formula, system, method, remark, result
amorphous HfO2 with 6.7×10¹⁴ OH/cm², "reaction O-[C3H9Si]* + HfCp(OMe)3 → O-Hf(C5H5)(OMe)2* + [C3H9Si]OMe (HfCp(OMe)3 = (cyclopentadienyl)trimethoxohafnium) at a full inhibitor layer of (dimethylamino)trimethylsilane (bound by SiMe3(NMe2) + H* → SiC3H9* + C2H7N; 2.5 per nm²), 10 Pa gas pressure, 1.19 nm² cell", transition-state theory on r²SCAN+rVV10, "not checked against measurements; from a constrained structure, not a true saddle; one patch of a glass that a learned potential made; the separated products may be too high; with estimated vibrations", "log10 of the net rate per site in s⁻¹, ignoring competing reactions (150 °C) -12.1; log10 of the net rate per site in s⁻¹, ignoring competing reactions (250 °C) -11.2; log10 of the net rate per site in s⁻¹, ignoring competing reactions (350 °C) -10.6"
clean Cu(111) surface, "reaction Ru(tmm)(CO)3 → Ru(tmm)(CO)2* + CO* (Ru(tmm)(CO)3 = tricarbonyl(trimethylenemethane)ruthenium) at a full inhibitor layer of HCOOH (bound by HCOOH → CHO2* + ½ H2; 6.7 per nm²), less one molecule per cell,, 10 Pa gas pressure, 1.48 nm² cell", transition-state theory on optB88-vdW//r²SCAN+rVV10, "not checked against measurements; from a constrained structure, not a true saddle; the inhibitors move aside, over an unknown barrier; the top may be a constrained point on the way into the layer; with estimated vibrations", log10 of the rate constant of the reaction from the adsorbed state in s⁻¹ (250 °C) -0.9
bare Ru(0001), "reaction Ta(NtBu)(NMe2)3 → Ta(NtBu)(NMe2)2* + NMe2* (Ta(NtBu)(NMe2)3 = (tert-butylimido)tris(dimethylamido)tantalum) at a full inhibitor layer of butanethiol (bound by BuSH → C4H9S* + ½ H2; 5.7 per nm²), less one molecule per cell,, 1.57 nm² cell, gas at 10 Pa", transition-state theory on r²SCAN+rVV10, "not checked against measurements; a structure isn't fully relaxed; from a constrained structure, not a true saddle; with estimated vibrations", log10 of the prefactor of the reaction from the adsorbed state in s⁻¹ (250 °C) 9.3; log10 of the rate constant of the reaction from the adsorbed state in s⁻¹ (250 °C) -43.9
clean W(110) surface, "reaction [C3H4F3S]* + MoCl5 → Cl* + [C3H4F3S]MoCl4* at a full inhibitor layer of CF3C2H4SH (bound by CF3C2H4SH → C3H4SF3* + ½ H2; 6.1 per nm²), less one molecule per cell,, 1.48 nm² periodic slab model", r²SCAN+rVV10, not checked against measurements; the reference layer relaxed to a lower form; the top may be a constrained point on the way into the layer, transition-state energy (relative to the separated reactants) 0.20 eV
clean TiN(100) surface, "Mo(CO)6 adsorbed on a full inhibitor layer of pyrrole (bound by pyrrole → C4H4N* + ½ H2; 3.9 per nm²), 10 Pa gas pressure, 1.78 nm² cell", transition-state theory on optB88-vdW//r²SCAN+rVV10, "not checked against measurements; the inhibitors move aside, over an unknown barrier; with estimated vibrations", "log10 of the equilibrium fractional coverage by the intact molecule, ignoring reactions (250 °C) -7.9"
low-cristobalite SiO2(101) carrying 4.9 single (non-geminal) silanols per nm², "tetrakis(ethylmethylamido)hafnium adsorbed, 1.63 nm² periodic slab model", transition-state theory on optB88-vdW//r²SCAN+rVV10, not checked against measurements, Arrhenius activation energy of molecular desorption (250 °C) 1.37 eV; log10 of the rate constant of molecular desorption in s⁻¹ (150 °C) 3.8; log10 of the rate constant of molecular desorption in s⁻¹ (250 °C) 6.9; log10 of the rate constant of molecular desorption in s⁻¹ (350 °C) 9.0; log10 of the rate constant of molecular desorption in s⁻¹ (450 °C) 10.5
a-MoO3 with 4.1 OH/nm² (Mo native oxide model), "reaction [C4H10O3P]* + Ru(tmm)(CO)3 → [C4H10O3P]Ru(tmm)(CO)2* + CO (Ru(tmm)(CO)3 = tricarbonyl(trimethylenemethane)ruthenium) at a full inhibitor layer of butylphosphonic acid (bound by BuPO3H2 + OH* → PC4H10O3* + H2O; 3.4 per nm²), less one molecule per cell,, 1.46 nm² periodic slab model", r²SCAN+rVV10, "not checked against measurements; its electronic state is in doubt; may be too low, as electrons probably enter the slab's coarsely sampled conduction band; one patch of a glass that a learned potential made; the reference layer relaxed to a lower form", reaction energy (from the separated reactants to the adsorbed products) 0.74 eV; reaction energy (from the separated reactants to the separated products) 0.96 eV
"amorphous Si3N4 with F and NH surface densities of 4.3 and 4.3 nm⁻², respectively", "reaction F* + Hf(NEtMe)4 → NEtMe* + HfF(NEtMe)3 (Hf(NEtMe)4 = tetrakis(ethylmethylamido)hafnium), 10 Pa gas pressure, 1.16 nm² cell", transition-state theory on r²SCAN+rVV10, this method missed its lab check on sticking probabilities; crowded by its periodic images; its edge-sharing tetrahedra may be unusually reactive; one patch of a glass that a learned potential made; the slab has a lower form; with estimated vibrations, "log10 of the net rate per site in s⁻¹, ignoring competing reactions (150 °C) -3.1; log10 of the net rate per site in s⁻¹, ignoring competing reactions (250 °C) -3.6; log10 of the net rate per site in s⁻¹, ignoring competing reactions (350 °C) -3.8; log10 of the net rate per site in s⁻¹, ignoring competing reactions (450 °C) -4.0"